Within r2SCAN, tetragonal Cr1 Mo4 W5 (P4/mmm) is found to have a real dielectric function ε_1(633 nm) of 2.8 and an imaginary part of the relative permittivity at 633 nm of 23.
Within r2SCAN, hexagonal C2 Hf4 P1 S1 (P-6m2) is found to have a real dielectric function ε_1(633 nm) of 0.54 and an imaginary part of the relative permittivity at 633 nm of 15.
Within r²SCAN+rVV10, monoclinic As2 Bi1 La4 Se1 (P2/m) is found to have a real dielectric function ε_1(633 nm) of 8.8 and an imaginary part of the relative permittivity at 633 nm of 6.8.
Within r2SCAN, tetragonal Nb4 Ta1 Zn1 (P4/mmm) is found to have a real dielectric function ε_1(633 nm) of -5.9 and an imaginary part of the relative permittivity at 633 nm of 23.